## Al2B4PAs5 (Cm), neutral Al vacancy (next to 2 As and 2 P), 36-atom cell
GGA-PBEsol results
computed electronic gap between occupied and empty levels: 0.000 eV

## TaMoCuAl8 (Cm), neutral Cu-on-Al antisite (next to 8 Al, 1 Mo and 3 Ta), 33-atom cell, from the pure elements
HSE results
remark: doubtful: it includes the strain energy of another functional's geometry
defect formation energy: 0.6 eV